First-principles data

| Formula | System | Theory | Remark | Result |
|---|---|---|---|---|
| amorphous InGaZnO4 | O atom (neighbours Ga at 1.85 Å (which has 4 O), Ga at 1.85 Å (4 O), In at 2.21 Å (5 O); 3.04 Å from the defect) at an O vacancy (charge +1; the missing O was bonded to 1 In and 3 Zn; nearest metals Zn at 1.9 Å, Zn at 2.1 Å, In at 2.1 Å, Zn at 2.5 Å and Ga at 3.3 Å) | HSE06 on r²SCAN geometries | not checked against measurements; a learned potential made the glass; it may ionize in a larger cell; this form is never the stable one in HSE06 | isotropic hyperfine interaction constant of the ¹⁷O nucleus -43.1 MHz; ¹⁷O hyperfine tensor eigenvalue closest to zero -36.1 MHz; principal ¹⁷O HFCC (middle in magnitude) -36.2 MHz; ¹⁷O hyperfine tensor eigenvalue of greatest magnitude -56.9 MHz |
| SiOCH, modeled as methylated amorphous SiO$_2$ with 2.8 Si-CH$_3$ and 1.4 OH per nm² | bis(cyclopentadienyl)cobalt adsorbed on a full inhibitor layer of acetic acid (bound by AcOH + OH* → C2H3O2* + H2O; 0.7 per nm²), 1.45 nm² cell | rev-vdW-DF2//r²SCAN+rVV10 | not checked against measurements; one patch of a glass that a learned potential made; the slab may have a lower form | ΔE$_{ads}$ for the molecularly adsorbed state (negative = stable) -0.54 eV |